{"formula": "Sr-doped rock-salt CaO (8 Sr replacing Ca in 16 formula units)", "case": "one SQS supercell relaxed to zero stress, P1 symmetry", "xc": "HSE06 on r2SCAN+rVV10 geometries", "remark": "not checked against measurements", "calculated band gap E_g [eV]": 5.0}
{"formula": "In-Ga-Zn oxide (amorphous, 3:2:1 metal atomic ratio)", "case": "O atom (bonded to 1 In and 2 Ga; 3.90 Å from the defect) at interstitial H (charge +1; as a hydroxyl; nearest metals Zn at 2.4 Å, In at 2.6 Å, Zn at 2.8 Å, Ga at 3.2 Å and Ga at 3.4 Å)", "xc": "r2SCAN meta-GGA", "remark": "not checked against measurements; a learned potential made the glass; without the cell's charged background, about 0.2 eV higher per unit of positive charge; with the core hole its sign may differ", "O 1s XPS binding energy shift (initial-state approximation) referenced to the mean of all O sites in the defect-free film [eV]": -0.06, "initial-state O 1s core-level shift (CLS) from the same atom's binding energy in the pristine structure [eV]": -0.23}
{"formula": "bare Si0.5Ge0.5(100), with buckled dimers (p(2×2))", "case": "C atom (in C4H10Ga; bonded to 2 H, C and Ga; one of 2 alike) of reacted GaEt3 (split into C4H10Ga (on Ge) and C2H5 (on Si)), coverage 0.82 per nm²", "xc": "HSE06 ΔSCF on r2SCAN+rVV10 geometries", "remark": "its lab check passed, but had no case like this; one random arrangement of the alloy; other products may be lower", "C 1s binding energy (referenced to the vacuum level of the adsorbate-free surface, calibrated to one measured line) [eV]": 288.79}
{"formula": "gaseous Hf(CF3)(NMe2)3", "case": "name: tris(dimethylamido)(trifluoromethyl)hafnium", "xc": "B2GP-PLYP-D3(BJ)//ωB97X-D3(BJ)", "remark": "not checked against measurements; the ion is at best metastable; a dipole-bound anion wouldn't show in this basis", "EA_ad [eV]": -0.26}
{"formula": "zirconium silicate (ZrSiO₄)", "sg": "I4₁/amd, No. 141", "case": "nearest-neighbor La_Zr–La_Zr pair, q = +2, S = 2, approximate C2 symmetry", "xc": "PBEsol on HSE06 geometries", "remark": "the defect's images may have set the spin's place", "net unpaired spin on all lanthanum atoms combined [electrons]": 0.03, "net unpaired spin on all oxygen atoms combined [electrons]": 4.07, "net unpaired spin on all silicon atoms combined [electrons]": -0.04, "net unpaired spin on all zirconium atoms combined [electrons]": -0.07}
{"formula": "Ge–Si bond cleavage in Ge(SiH₃)(OH)₂-SiH₃ (a cluster model of SiGe) by OH⁻ in aqueous solution", "case": "with 1 more explicit water and 1 M etchant, adduct-forming associative path", "xc": "r2SCAN-D4/SMD//B3LYP-D4", "remark": "this method missed its lab check; with so few waters the separated reactants lie too high, so the etchant seems too reactive", "free energy of the pre-reaction complex with respect to the isolated reactants at 25 °C [kJ mol⁻¹]": -18.7, "free energy of TS1 (Ge–O formation with H transfer) relative to the isolated reactants at 25 °C [kJ mol⁻¹]": 1.5, "Gibbs energy change from the separated reactants to the first intermediate (adduct) at 25 °C [kJ mol⁻¹]": -2.0, "Gibbs free energy change ΔG on going from the separated reactants to the second TS (Ge–Si scission) at 25 °C [kJ mol⁻¹]": 50.4, "Gibbs free energy of the second intermediate (bond cleaved, new group on the central atom) relative to the separated reactants at 25 °C [kJ mol⁻¹]": 37.6, "relative Gibbs energy of the third transition state (hydrogen transfer, 25 °C, separated reactants = 0) [kJ mol⁻¹]": 35.7}
{"formula": "gaseous Mg(OH)(dmap)", "case": "name: (1-dimethylamino-2-propoxo)(hydroxo)magnesium", "xc": "PBE0-D3(BJ)//ωB97X-D3(BJ)", "remark": "not checked against measurements; the ion is at best metastable", "anion vertical detachment energy [eV]": 0.63}
{"formula": "C6H6 adsorbed on Pt(111)", "xc": "RPBE//rev-vdW-DF2", "remark": "the same calculation in rev-vdW-DF2 missed its lab check", "E_ads (negative if bound) [eV]": -0.23, "formation energy referenced to gas-phase CH₄ and H₂ [eV]": 6.76}